Calculated properties

| compound | symmetry | case | theory | remark | ionization potential [eV] |
|---|---|---|---|---|---|
| beta-PbF$_{2}$ | - | (110) face, terminated by a half-occupied layer of PbF$_{2}$, with PbF$_{2}$ beneath, from the bulk band edges | DFT-r2SCAN | - | 6.76 |
| Mg$_{3}$MnO$_{2}$(BO$_{3}$)$_{2}$ | C2/m | (11-1) face, O-terminated, with O and O beneath, from the bulk band edges | r2SCAN+U | - | 6.67 |
| FeVMoO$_{7}$ | P-1 | (010) face, O-terminated, with FeO$_{4}$ beneath, from the bulk band edges | DFT-HSE06 | - | 8.61 |
| La4Cu6MnS10 | P-1 | (1-13) surface, ending in 2 S over La, from the bulk band edges | DFT-HSE06 | - | 5.04 |
| columbite-type ZnV$_{2}$O$_{6}$ | - | (010) face, terminated by 2 O, with 4 O beneath, from the bulk band edges | DFT-HSE06 | - | 9.36 |
| InSbSe3 | Pnma | (001) surface, ending in Se over Sb, from the bulk band edges | DFT-HSE06 | - | 6.00 |
| SnPO3F | P21/c | (010) surface, ending in OF over Sn, from the bulk band edges | r2SCAN+rVV10 | - | 6.48 |
| MnPt3Se8 | R-3m | (0001) surface, ending in 4 Se over MnPt3, from the bulk band edges | DFT-HSE06 | - | 5.42 |
| MgNb$_{2}$O$_{4}$ | Pbcm | (011) face, terminated by a half-occupied layer of Nb, with 2 O beneath, from the bulk band edges | DFT-HSE06 | - | 3.66 |
| X2-Er$_{2}$SiO$_{5}$ | C2/c | (20-1) face, O-terminated, with O beneath, from the bulk band edges | DFT-r2SCAN | 4f levels left out | 6.81 |
| KDy(CO$_{3}$)$_{2}$ | C2/c | (11-1) face, terminated by O (out of CO$_{2}$), with CO (out of CO$_{2}$) and K beneath, from the bulk band edges | DFT-HSE06 | 4f levels left out | 7.72 |
| TeOF$_{2}$ | P2$_{1}$ | (10-1) face, F-terminated, with F, 2 Te and O beneath, from the bulk band edges | DFT-r2SCAN | - | 8.03 |
| CoSn(BO$_{3}$)$_{2}$ | R-3 | (10-14) face, terminated by 2 O, with CoSnB$_{2}$O$_{2}$ beneath, from the bulk band edges | r2SCAN+U | - | 7.39 |
| HfZr$_{3}$O$_{8}$ | P-1 | (102) face, terminated by 4 O, with 2 O beneath, from the bulk band edges | DFT-HSE06 | - | 6.89 |
| Al6(BO3)5F3 | P63/m | (0001) surface, ending in BO3 over 3 Al, from the bulk band edges | DFT-r2SCAN | - | 8.37 |
| Na5MnO4 | Pmn21 | (110) surface, ending in Na over Na and O, from the bulk band edges | DFT-HSE06 | - | 2.36 |
| stannite CuZn2InS4 | I-42m | (110) surface, ending in S over 2 Zn, from the bulk band edges | DFT-r2SCAN | - | 5.59 |
| wurtz-stannite Cu$_{2}$CdSiSe$_{4}$ | - | (010) face, terminated by 2 Se, with 2 Cu beneath, from the bulk band edges | DFT-HSE06 | - | 5.57 |
| Rb$_{2}$TeSe$_{2}$ | Cmc2$_{1}$ | (110) face, Rb-terminated, with Se and Te beneath, from the bulk band edges | DFT-HSE06 | - | 4.37 |
| Cu(OH)F | P2$_{1}$/c | (010) face, OH-terminated, with CuF beneath, from the bulk band edges | DFT-HSE06 | - | 7.72 |
| CaBi$_{2}$F$_{12}$ | P-1 | (010) face, terminated by 2 F, with Bi, 4 F and Ca beneath, from the bulk band edges | DFT-HSE06 | - | 12.76 |
| Mg$_{2}$Ge$_{3}$O$_{8}$ | C2/m | (111) face, O-terminated, with GeO beneath, from the bulk band edges | DFT-HSE06 | - | 8.82 |
| LaNiO$_{2}$(O$_{2}$) | P-1 | (011) face, O-terminated, with O beneath, from the bulk band edges | DFT-HSE06 | - | 7.61 |
| Ba$_{3}$SiS$_{5}$ | Pnma | (011) face, S-terminated, with Ba beneath, from the bulk band edges | DFT-HSE06 | - | 4.66 |